[PBEsol] pyrite-type GeN2, (001) in-plane biaxial strain of +0.5%: directionally averaged hole effective mass (harmonic mean) = 0.487 m_0, strain energy = 0.687 meV atom⁻¹, direction-averaged in-plane stress σ_ip (positive for tension) = 2.842 GPa
[MS2] As2PTe3 in P-3m1 (remark: doubtful: it includes the strain energy of another functional's geometry): E_form = 0.1 eV/atom
[LDA] NbFeSr2O6 in C2/m (remark: not the ground state; doubtful: it includes the strain energy of another functional's geometry): E_form = -2.9 eV/atom
[BLYP+D3(BJ)] GaIn4B2P7 in Imm2: theoretical energy band gap = 0.3 eV
[r²SCAN] PbSnBe2Sb4 in I-4: electronic density of states near the Fermi level (within about 0.2 eV) = 0.064 states/eV per atom
[r²SCAN] Hf2CrMn in Fm-3m: total magnetic moment per atom = 0.7 μ_B/atom
[PBEsol] Cs2InBiI6 in R3: calculated density = 4.772 g/cc, ⟨d_NN⟩ = 3.250 Å, lattice parameter a = 8.816 Å, lattice parameter c = 20.95 Å, average of the 6 shortest interatomic distances from the Cs site = 4.042 Å
[SG4] Ta3CoBi in P21/m: electronic density of states near the Fermi level (within about 0.2 eV) = 0.674 states/eV per atom